First-principles data

crystal & symmetry & method & result \\
\hline
Zn$_{3}$WN$_{4}$ & #31 & DD-RSH-CAM with spin-orbit coupling & calculated energy by which the lowest direct gap exceeds the band gap with the DD-RSH-CAM functional 0.23 eV \\
Ho$_{5}$SiSe$_{5}$ (20-1) & #12 & DFT (r2SCAN) & E$_{surf}$ 0.66 J/m^2 \\
Ag$_{2}$CdSnTe$_{2}$Se$_{2}$ & #42 & r²SCAN+rVV10 & phonon mean free path at 50% cumulative lattice thermal conductivity at 300 K (BTE, r2SCAN) 4.8 nm; four-phonon contribution to the total scattering rate of heat-carrying phonons at 300 K (BTE, r2SCAN) 38.5 % \\
ordered CuIn$_{0.5}$Al$_{0.5}$S$_{2}$ & #82 & hybrid DFT (HSE06) & calculated minimum direct band gap 2.11 eV \\